gaseous SnMe3(OiPr), name: isopropoxotrimethyltin by binary-encounter-Bethe (BEB) theory on Hartree-Fock orbitals with an ωB97M-V threshold (remark: not checked against measurements) => electron-impact TICS at 10 eV 0.162 Å², electron-impact TICS at 12 eV 0.707 Å², electron-impact TICS at 15 eV 2.28 Å², electron-impact TICS at 20 eV 7.27 Å², electron-impact TICS at 30 eV 14.5 Å², electron-impact TICS at 50 eV 20.6 Å²
gaseous Pd(CO)4, name: tetracarbonylpalladium by binary-encounter-Bethe (BEB) theory on Hartree-Fock orbitals with an ωB97M-V threshold (remark: not checked against measurements; Hartree-Fock's electronic state may differ from DFT's) => electron-impact TICS at 10 eV 0.348 Å², electron-impact TICS at 12 eV 0.980 Å², electron-impact TICS at 15 eV 2.05 Å², electron-impact TICS at 20 eV 4.17 Å², electron-impact TICS at 30 eV 8.98 Å², electron-impact TICS at 50 eV 13.7 Å²
gaseous AuBr, name: gold monobromide by binary-encounter-Bethe (BEB) theory on Hartree-Fock orbitals with an ωB97M-V threshold (remark: not checked against measurements; its ionization threshold is unsure; Hartree-Fock's electronic state may differ from DFT's) => electron-impact TICS at 10 eV 0.110 Å², electron-impact TICS at 12 eV 0.974 Å², electron-impact TICS at 15 eV 2.43 Å², electron-impact TICS at 20 eV 4.93 Å², electron-impact TICS at 30 eV 7.87 Å², electron-impact TICS at 50 eV 9.98 Å²
gaseous AlCl(OEt), name: chloro(ethoxo)aluminium by binary-encounter-Bethe (BEB) theory on Hartree-Fock orbitals with an ωB97M-V threshold (remark: not checked against measurements) => electron-impact TICS at 10 eV 0.251 Å², electron-impact TICS at 12 eV 0.545 Å², electron-impact TICS at 15 eV 1.75 Å², electron-impact TICS at 20 eV 4.58 Å², electron-impact TICS at 30 eV 8.59 Å², electron-impact TICS at 50 eV 11.9 Å²
gaseous ZnEt(nPr), name: ethyl(propyl)zinc by binary-encounter-Bethe (BEB) theory on Hartree-Fock orbitals with an ωB97M-V threshold (remark: not checked against measurements) => electron-impact TICS at 10 eV 0.256 Å², electron-impact TICS at 12 eV 0.742 Å², electron-impact TICS at 15 eV 2.30 Å², electron-impact TICS at 20 eV 5.98 Å², electron-impact TICS at 30 eV 11.3 Å², electron-impact TICS at 50 eV 15.8 Å²
gaseous SnI4, name: tin tetraiodide by binary-encounter-Bethe (BEB) theory on Hartree-Fock orbitals with an ωB97M-V threshold (remark: not checked against measurements) => electron-impact TICS at 10 eV 0.211 Å², electron-impact TICS at 12 eV 2.50 Å², electron-impact TICS at 15 eV 7.35 Å², electron-impact TICS at 20 eV 13.8 Å², electron-impact TICS at 30 eV 20.5 Å², electron-impact TICS at 50 eV 24.0 Å²
gaseous MoCl4(NEt2), name: tetrachloro(diethylamido)molybdenum by binary-encounter-Bethe (BEB) theory on Hartree-Fock orbitals with an ωB97M-V threshold (remark: not checked against measurements; its ionization threshold is unsure; Hartree-Fock's electronic state may differ from DFT's) => electron-impact TICS at 10 eV 0.137 Å², electron-impact TICS at 12 eV 0.720 Å², electron-impact TICS at 15 eV 3.36 Å², electron-impact TICS at 20 eV 9.57 Å², electron-impact TICS at 30 eV 18.6 Å², electron-impact TICS at 50 eV 26.3 Å²
gaseous AsH2(NHMe), name: (methylamino)arsine by binary-encounter-Bethe (BEB) theory on Hartree-Fock orbitals with an ωB97M-V threshold (remark: not checked against measurements) => electron-impact TICS at 10 eV 0.197 Å², electron-impact TICS at 12 eV 0.837 Å², electron-impact TICS at 15 eV 1.97 Å², electron-impact TICS at 20 eV 4.18 Å², electron-impact TICS at 30 eV 7.25 Å², electron-impact TICS at 50 eV 9.57 Å²
gaseous CHI3, name: triiodomethane by binary-encounter-Bethe (BEB) theory on Hartree-Fock orbitals with an ωB97M-V threshold (remark: not checked against measurements) => electron-impact TICS at 10 eV 0.190 Å², electron-impact TICS at 12 eV 2.00 Å², electron-impact TICS at 15 eV 5.19 Å², electron-impact TICS at 20 eV 9.63 Å², electron-impact TICS at 30 eV 14.6 Å², electron-impact TICS at 50 eV 17.4 Å²
gaseous MoCl3(OEt), name: trichloro(ethoxo)molybdenum by binary-encounter-Bethe (BEB) theory on Hartree-Fock orbitals with an ωB97M-V threshold (remark: not checked against measurements; Hartree-Fock's electronic state may differ from DFT's) => electron-impact TICS at 10 eV 0.117 Å², electron-impact TICS at 12 eV 0.304 Å², electron-impact TICS at 15 eV 1.69 Å², electron-impact TICS at 20 eV 5.94 Å², electron-impact TICS at 30 eV 12.2 Å², electron-impact TICS at 50 eV 17.6 Å²
gaseous CHClI, name: chloroiodomethyl radical by binary-encounter-Bethe (BEB) theory on Hartree-Fock orbitals with an ωB97M-V threshold (remark: not checked against measurements) => electron-impact TICS at 10 eV 0.238 Å², electron-impact TICS at 12 eV 0.884 Å², electron-impact TICS at 15 eV 2.39 Å², electron-impact TICS at 20 eV 4.87 Å², electron-impact TICS at 30 eV 7.99 Å², electron-impact TICS at 50 eV 10.2 Å²
gaseous SnH2I2, name: dihydridodiiodotin by binary-encounter-Bethe (BEB) theory on Hartree-Fock orbitals with an ωB97M-V threshold (remark: not checked against measurements) => electron-impact TICS at 10 eV 0.114 Å², electron-impact TICS at 12 eV 1.44 Å², electron-impact TICS at 15 eV 4.40 Å², electron-impact TICS at 20 eV 8.39 Å², electron-impact TICS at 30 eV 12.7 Å², electron-impact TICS at 50 eV 15.0 Å²
gaseous BClI, name: chloroiodoboron by binary-encounter-Bethe (BEB) theory on Hartree-Fock orbitals with an ωB97M-V threshold (remark: not checked against measurements) => electron-impact TICS at 10 eV 0.256 Å², electron-impact TICS at 12 eV 0.905 Å², electron-impact TICS at 15 eV 2.34 Å², electron-impact TICS at 20 eV 4.87 Å², electron-impact TICS at 30 eV 7.89 Å², electron-impact TICS at 50 eV 9.86 Å²
gaseous PtMe2, name: dimethylplatinum by binary-encounter-Bethe (BEB) theory on Hartree-Fock orbitals with an ωB97M-V threshold (remark: not checked against measurements; Hartree-Fock's electronic state may differ from DFT's) => electron-impact TICS at 10 eV 0.302 Å², electron-impact TICS at 12 eV 0.931 Å², electron-impact TICS at 15 eV 2.39 Å², electron-impact TICS at 20 eV 5.33 Å², electron-impact TICS at 30 eV 9.22 Å², electron-impact TICS at 50 eV 12.3 Å²
gaseous GaMe2(iPr), name: isopropyldimethylgallium by binary-encounter-Bethe (BEB) theory on Hartree-Fock orbitals with an ωB97M-V threshold (remark: not checked against measurements) => electron-impact TICS at 10 eV 0.218 Å², electron-impact TICS at 12 eV 0.757 Å², electron-impact TICS at 15 eV 2.12 Å², electron-impact TICS at 20 eV 6.13 Å², electron-impact TICS at 30 eV 11.7 Å², electron-impact TICS at 50 eV 16.4 Å²
gaseous As2, name: diarsenic by binary-encounter-Bethe (BEB) theory on Hartree-Fock orbitals with an ωB97M-V threshold (remark: not checked against measurements) => electron-impact TICS at 10 eV 0.243 Å², electron-impact TICS at 12 eV 1.59 Å², electron-impact TICS at 15 eV 3.37 Å², electron-impact TICS at 20 eV 5.50 Å², electron-impact TICS at 30 eV 7.72 Å², electron-impact TICS at 50 eV 8.66 Å²
gaseous Ru(C2H4)(CO)2, name: dicarbonyl(ethylene)ruthenium by binary-encounter-Bethe (BEB) theory on Hartree-Fock orbitals with an ωB97M-V threshold (remark: not checked against measurements; Hartree-Fock's electronic state may differ from DFT's) => electron-impact TICS at 10 eV 0.412 Å², electron-impact TICS at 12 eV 1.21 Å², electron-impact TICS at 15 eV 2.69 Å², electron-impact TICS at 20 eV 5.50 Å², electron-impact TICS at 30 eV 10.3 Å², electron-impact TICS at 50 eV 14.6 Å²
gaseous Mo(PF3)3, name: tris(trifluorophosphine)molybdenum by binary-encounter-Bethe (BEB) theory on Hartree-Fock orbitals with an ωB97M-V threshold (remark: not checked against measurements; Hartree-Fock's electronic state may differ from DFT's) => electron-impact TICS at 10 eV 0.408 Å², electron-impact TICS at 12 eV 1.25 Å², electron-impact TICS at 15 eV 2.46 Å², electron-impact TICS at 20 eV 4.73 Å², electron-impact TICS at 30 eV 10.6 Å², electron-impact TICS at 50 eV 16.8 Å²
gaseous MoCl(CO)2, name: dicarbonylchloromolybdenum by binary-encounter-Bethe (BEB) theory on Hartree-Fock orbitals with an ωB97M-V threshold (remark: not checked against measurements; Hartree-Fock's electronic state may differ from DFT's; a ground state's spin is unsure) => electron-impact TICS at 10 eV 0.143 Å², electron-impact TICS at 12 eV 0.564 Å², electron-impact TICS at 15 eV 1.97 Å², electron-impact TICS at 20 eV 4.38 Å², electron-impact TICS at 30 eV 8.31 Å², electron-impact TICS at 50 eV 11.7 Å²
gaseous Te(tBu)F, name: (tert-butyl)fluorotellurium by binary-encounter-Bethe (BEB) theory on Hartree-Fock orbitals with an ωB97M-V threshold (remark: not checked against measurements) => electron-impact TICS at 10 eV 0.573 Å², electron-impact TICS at 12 eV 1.34 Å², electron-impact TICS at 15 eV 2.65 Å², electron-impact TICS at 20 eV 5.87 Å², electron-impact TICS at 30 eV 10.8 Å², electron-impact TICS at 50 eV 14.9 Å²
gaseous InCl3(PMe3), name: trichloro(trimethylphosphine)indium by binary-encounter-Bethe (BEB) theory on Hartree-Fock orbitals with an ωB97M-V threshold (remark: not checked against measurements) => electron-impact TICS at 10 eV 0.00538 Å², electron-impact TICS at 12 eV 0.433 Å², electron-impact TICS at 15 eV 3.06 Å², electron-impact TICS at 20 eV 8.47 Å², electron-impact TICS at 30 eV 16.1 Å², electron-impact TICS at 50 eV 22.6 Å²
gaseous BF(NH2), name: amidofluoroboron by binary-encounter-Bethe (BEB) theory on Hartree-Fock orbitals with an ωB97M-V threshold (remark: not checked against measurements) => electron-impact TICS at 10 eV 0.122 Å², electron-impact TICS at 12 eV 0.303 Å², electron-impact TICS at 15 eV 0.719 Å², electron-impact TICS at 20 eV 1.43 Å², electron-impact TICS at 30 eV 2.97 Å², electron-impact TICS at 50 eV 4.46 Å²
gaseous BH2, name: boron dihydride by binary-encounter-Bethe (BEB) theory on Hartree-Fock orbitals with an ωB97M-V threshold (remark: not checked against measurements) => electron-impact TICS at 10 eV 0.120 Å², electron-impact TICS at 12 eV 0.344 Å², electron-impact TICS at 15 eV 0.682 Å², electron-impact TICS at 20 eV 1.39 Å², electron-impact TICS at 30 eV 2.40 Å², electron-impact TICS at 50 eV 3.03 Å²
gaseous AlBrI, name: bromoiodoaluminium by binary-encounter-Bethe (BEB) theory on Hartree-Fock orbitals with an ωB97M-V threshold (remark: not checked against measurements) => electron-impact TICS at 10 eV 0.333 Å², electron-impact TICS at 12 eV 1.22 Å², electron-impact TICS at 15 eV 3.65 Å², electron-impact TICS at 20 eV 7.01 Å², electron-impact TICS at 30 eV 10.5 Å², electron-impact TICS at 50 eV 12.4 Å²